{"compound": "hexagonal Cu1 Ru1", "space_group": "No. 187", "method": "SevenNet-l3i5 (machine-learned potential)", "cell volume per atom [Å³/atom]": 13.4}